FeNiCuGe2 (space group P3m1), (10-12) surface; r2SCAN meta-GGA; E_surf: 1.29 J m⁻²
Rb2Hg3Se4 (space group Ibam, No. 72), (011) slab; r2SCAN+rVV10; E_surf: 0.31 J m⁻²
Pd3Cu2 (space group P4/mmm, No. 123), (110) slab; r2SCAN meta-GGA; E_surf: 1.72 J m⁻²
Ni6AlGe (space group P4/mmm), (113) surface; r2SCAN meta-GGA; E_surf: 2.12 J m⁻²
CaLaGe3 (space group Cmcm), (151) surface; r2SCAN meta-GGA; E_surf: 0.58 J m⁻²
Ti2TcSi6 (space group C222), (001) surface; r2SCAN meta-GGA; E_surf: 1.93 J m⁻²
orthorhombic BaSi2, (100) slab; r2SCAN meta-GGA; E_surf: 0.53 J m⁻²
VBr3 (space group R-3), (0001) surface; r2SCAN+rVV10; E_surf: 0.11 J m⁻²